formula, space group, system, theory, remark, result
InAlPSb, P3m1, -, PET-OMAD-S (machine-learned potential), -, G_H 20.48 GPa; Young's modulus (Voigt–Reuss–Hill average) 54.73 GPa; C11 78.40 GPa; C12 44.31 GPa; C13 36.12 GPa; C33 115.2 GPa
InGa2P2As, Imm2, "(100) face, 8.1-Å-thick slab", PBE, -, average nearest-neighbor distance ⟨d_NN⟩ 2.416 Å; distance between the top and bottom atomic planes of the slab 6.812 Å; shortest interatomic contact 2.348 Å
YTi2S4I, P4/mmm, -, MACE-MPA-0 (machine-learned potential), doubtful: it relaxed to a cell whose proportions differ from the given one's by over 8%; without LO-TO splitting, maximum zone-center phonon frequency (no LO-TO splitting) 288 cm⁻¹
PtCu2, I4/mmm, "(100) face, 4.1-Å-thick slab", PBEsol, doubtful: the cell's symmetry or starting geometry may have kept it from a lower structure, vacuum work function 5.01 eV
ordered W0.5Mo0.5Si2, Cmmm, "(010) face, 15.7-Å-thick slab", PET-MAD-S 1.6 (machine-learned potential), -, specific surface energy 2.11 J m-2
TiW6, C2/m, -, SevenNet-l3i5 (machine-learned potential), -, average volume per atom 16.2 Å³/atom
CdBe3SSe3, R3m, "substitutional Sb impurity at the S site (SbS), 1 in every 4 substituted", rev-vdW-DF2, -, maximum site-projected spin moment 0.202 μB
ordered Sn0.25Ge0.75I2, R-3m, -, rVV10, -, enthalpy of formation -0.75 eV/atom